First-principles data

## bare Mo(110), surface Mo atom (bonded to 10 Mo, and to P of the adsorbate; 0.1 Å above the adsorbate-free surface's top heavy atom) beside reacted PH3 (split into P (on Mo) and 3 × H (on Mo)), coverage 0.89 per nm²
r2SCAN ΔSCF on r2SCAN+rVV10 geometries results
remark: its lab check passed, but had no case like this; other products may be lower
Mo 3d5/2 core-level binding energy relative to EF (calibrated against one experimental peak): 227.80 eV
binding energy offset of the molybdenum 3d5/2 photoemission peak from the substrate's own peak: -0.10 eV
initial-state term of ΔEB(Mo 3d5/2) relative to the substrate line: 0.04 eV
Mo 3d5/2 core-level shift from the substrate line (final-state part only): -0.14 eV